* Zn3InAlTe6 (#146): DFT-PBEsol CBM effective mass 0.15 m_0
* ZrO2 (P42/nmc), +0.75% shear strain between [100] and [001]: vdW-DF CBM effective mass 0.85 m_0